Computed values

formula  theory  volume [Å³/atom]
stannite-type Cu2ZnSiTe4  r²SCAN  27